Q: What does PBEsol+D3(BJ) give for ordered AlAs<sub>0.25</sub>Sb<sub>0.75</sub> (space group P-4m2)?
A: The electron band mass is 0.16 mₑ.

Q: What does optB88-vdW give for ordered CuAl<sub>0.5</sub>Ga<sub>0.5</sub>Cl<sub>4</sub> (space group C2) (remark: doubtful: it relaxed to a cell whose proportions differ from the given one's by over 8%)?
A: The electron band mass is 0.66 mₑ.

Task: estimate the v2-sregTM result for NaIrS<sub>2</sub> (space group P6<sub>3</sub>/mmc).
Answer: electron band mass 0.37 mₑ

Q: What does optB86b-vdW give for LiAl2NbO6 (space group R3) (remark: doubtful)?
A: The electron band mass is 2.45 mₑ.

Q: What does vdW-DF2 give for YSc<sub>2</sub>InN<sub>4</sub> (space group P4mm)?
A: The electron band mass is 0.30 mₑ.

Task: estimate the SOGGA11 result for YSc<sub>2</sub>Ga<sub>2</sub>N<sub>5</sub> (space group I4/mmm).
Answer: electron band mass 0.31 mₑ

Q: What does optB88-vdW give for InBNAs (space group Amm2)?
A: The electron band mass is 0.18 mₑ.

Q: What does SOGGA give for ordered Cd<sub>0.2</sub>Zn<sub>0.8</sub>S<sub>0.4</sub>Te<sub>0.6</sub> (space group Cm)?
A: The electron band mass is 0.10 mₑ.

Task: estimate the mTASK result for Fr<sub>2</sub>TlInI<sub>3</sub>Br (space group Pm).
Answer: electron band mass 0.58 mₑ

Q: What does HLE16 give for CdGa<sub>4</sub>P<sub>4</sub>S (space group R3m)?
A: The electron band mass is 0.16 mₑ.

Task: estimate the SCAN+rVV10 result for Ba<sub>3</sub>Be<sub>3</sub>As<sub>2</sub>PH<sub>3</sub> (space group R3).
Answer: electron band mass 0.82 mₑ

Task: estimate the DFT-r2SCAN result for Li<sub>2</sub>CdI<sub>4</sub> (space group P-42m).
Answer: electron band mass 0.33 mₑ

Task: estimate the r2SCAN+D3(BJ) result for Tl<sub>3</sub>Ga<sub>3</sub>SeS<sub>2</sub>Te<sub>3</sub> (space group P1).
Answer: electron band mass 0.24 mₑ

Q: What does DFT-r2SCAN give for Ag<sub>2</sub>SnSe<sub>2</sub>Te (space group Cmc2<sub>1</sub>) (remark: doubtful: the gap is so narrow that the bands may be inverted)?
A: The electron band mass is 0.05 mₑ.

Task: estimate the TASK result for Sc<sub>3</sub>InAl<sub>2</sub>N<sub>6</sub> (space group P3m1).
Answer: electron band mass 0.50 mₑ

Task: estimate the DFT-HSE06 result for IrAlF<sub>6</sub> (space group R-3).
Answer: electron band mass 2.28 mₑ